## Al4Cu4MoV3 (space group I4mm, #107)
DFT-PBEsol results
enthalpy of formation: -0.20 eV per atom

## GeTaSi2C3Sn (space group Cm, #8)
r2SCAN+SOC results
enthalpy of formation: 0.34 eV per atom